{"formula": "interstitial H at the (011) twin boundary in monoclinic HfO2", "case": "q = -1, 1 solute atom per 1.13 nm²", "xc": "DD-PBE0", "remark": "not checked against measurements; no finite-size charge correction; the two grains differ in potential", "segregation energy from an interstitial site in bulk HfO2 (negative if bound) (most stable site) [eV]": -0.79}
{"formula": "SiO2(101) (α-cristobalite, 4.9 single silanols/nm²)", "case": "reaction O-SiH3* + HCOOH → O-SiH2(O2CH)* + H2 (co-reactant's ligand exchange; following O-H* + SiH3(NiPr2) → O-SiH3* + HNiPr2; the grafted Si is bonded to one O of the surface), simulation cell of area 1.63 nm²", "xc": "transition-state theory on r²SCAN+rVV10", "remark": "this method missed its lab check on barriers", "log10 of the rate constant of crossing the barrier in s⁻¹ (from the adsorbed state, 300 °C)": 1.6, "log10 of the rate constant of crossing the barrier in s⁻¹ (from the adsorbed state, 400 °C)": 3.0}